## monoclinic YAl₃N₄ in Cm, vanadium replacing Y, chemically ordered alloy
HSE06 hybrid DFT results
remark: less sure for a partly filled d or f shell; the host's gap may be too narrow; this method missed its lab check
trap level Et − Ev (2+/1+): 1.32 eV
trap depth Ec − Et (2+/1+): 2.41 eV
trap level Et − Ev (1+/0): 2.42 eV
trap depth Ec − Et (1+/0): 1.31 eV

## polar orthorhombic (Pca21) Hf0.5Zr0.5O2 with Tb on 12.5% of the cation sites and compensating vacancies on 3.12% of the O sites, stress-free, one quasi-random Hf14Zr14Tb4O62 cell, uniform polarization reversal with oxygen crossing the cation planes, through Pbcm
r2SCAN+rVV10 results
remark: 4f levels left out
transition-state cell volume normalised by the number of cation sites: 33.80 Å3
computed band gap (at the transition state): 3.70 eV

## elementary step Rh(CH₃)(CO)₂* + H* → Rh(CO)₂* + CH₄* on Rh(100)
RPBE//rev-vdW-DF2 results
remark: this method puts whole depositions too far uphill
reaction energy at infinite separation of the adsorbed species: -0.55 eV

## InGaZnO4 in P2/m, Si on Ga's site next to a vacancy of Ga, with its cations ordered, net spin 1 μB at charge -1 and 0 μB at charge -2, in a metastable form at charge -1
DD-r2SCAN results
remark: one charge is never the lowest (negative U)
trap level Et − Ev (1-/2-): 2.02 eV
trap depth Ec − Et (1-/2-): 2.06 eV

## the transition state in the aqueous oxidation of the Si-H bond of Si-H on the dimer of a nine-atom cage cut from Si(100) and capped with H (a cluster model of silicon) by H2O2 with HF, 3 further explicit waters, etchant at 1 mol/L, its parts already together, one-step oxidation; at this point: Si-O forms, H-O forms, Si-H breaks, O-O breaks and 4 H transfers
ωB97M-V/SMD//B3LYP-D4 results
Si-H Wiberg bond order (bond to the leaving group): 0.72
intrinsic atomic orbital partial charge on the central silicon atom: 0.36 e
IAO charge on the leaving H: -0.10 e
Wiberg bond index of the forming Si–O bond: 0.39

## hexagonal ZrB₂ in P6/mmm, Ir(Zr) defect, chemical-potential range limited by precipitation of the pure elements or by vacancies forming spontaneously, without other compounds as competing phases
optB86b-vdW on r2SCAN geometries results
remark: not checked against measurements; may not be converged with the cell's size
solution energy of Ir under Zr-rich conditions, relative to bulk Ir: 5.42 eV
solution energy of Ir under B-rich conditions, relative to bulk Ir: 2.26 eV

## hexagonal GeO₂, Si(Ge)–Hf(Ge), charge +1, spin 1/2, about C1 symmetry, nucleus: O with 1 Si at 1.61 Å and 1 Ge at 1.76 Å, 2.57 Å from the atom with the most spin
r2SCAN on HSE06 geometries results
remark: HSE06, which gave the structure, may spread the hole too far; in a test radical the isotropic part was over 25% off the all-electron value
¹⁷O A_iso: -4.60 MHz
¹⁷O anisotropic HFCC A_aniso (A∥ = A_iso + 2A_aniso): -8.53 MHz

## Ru(dmpd)2 adsorbed on Ru(0001) precovered with 3.8 NH per nm², 1.59 nm² cell, dmpd: 2,4-dimethylpentadienyl
r2SCAN+rVV10//rev-vdW-DF2 results
remark: the same calculation in rev-vdW-DF2 missed its lab check on clean surfaces
adsorption energy E_ads (negative = bound): -1.14 eV